First-principles data

compound, space group, functional, shear modulus [GPa], Young's modulus (Y) [GPa]
barium monoferrite, P63, r2SCAN+U, 29, 78